DFT results

tetragonal ThPd<sub>2</sub>Si<sub>2</sub> (space group I4/mmm, No. 139)
functional: AM05
volume: 17.4 Å³ per atom